Calculated properties

We ran SevenNet-l3i5 (machine-learned potential) on Cd_Ga in tetragonal GaNO₄ (space group I4̄) (1-in-4 replacement) and found that its substitution energy is 2.6 eV. When Zrᵢ (q = 0) in tetragonal ZrHfO₄ (space group P4̄m2) (calculated in a cell of 24 atoms) is calculated with PBEsol, the calculated widest band gap in the vicinity of the Fermi level is 1.859 eV and the calculated occupied-unoccupied gap is 1.120 eV. When rhombohedral LaNaO₂ (112̄0) (space group R3̄m) (7.3 Å thick layer) is calculated with PBEsol, the ionization energy is 3.7 eV. When orthorhombic Ag₂K₄SbAs (space group Amm2) is calculated with PBE, the directionally averaged hole effective mass (harmonic mean) is 1.470 mₑ, the shear modulus (VRH average) is 9.10 GPa, the VRH Young's modulus is 23.44 GPa, the ω_max(Γ) of the simulation cell is 201.9 1/cm, the mixing energy relative to K₂AgAs and K₂AgSb in the Cmcm structure is 2.681 meV/atom and the Poisson's ratio (Voigt–Reuss–Hill average) is 0.288. When Bi_Sn in orthorhombic SnSiO₄ (space group Cmmm) (1-in-8 replacement) is calculated with PBE0+D3(BJ) (remark: doubtful), the calculated widest band gap in the vicinity of the Fermi level is 1.406 eV and the total spin magnetic moment of the cell is 1 Bohr magnetons. We ran PBE+D3(BJ) on thortveitite-type In₂Ge₂O₇ (remark: doubtful: it includes the strain energy of another functional's geometry) and found that its heat of formation is -1.6 eV per atom. We ran r2SCAN on C_N (next to 3 Si) in hexagonal Sn₃Si₃N₈ (space group P6̄) (1-in-16 replacement) and found that its total spin magnetic moment of the cell is 0.999 Bohr magnetons and its largest atomic spin magnetic moment is 0.404 Bohr magnetons. We ran PBE on Va_Si (q = 0) (site 2 of 4) in rhombohedral PbSi₄C₅ (space group R3m) (30-atom simulation cell, with respect to the elemental phases) and found that its defect formation enthalpy ΔH_f is 6.5 eV.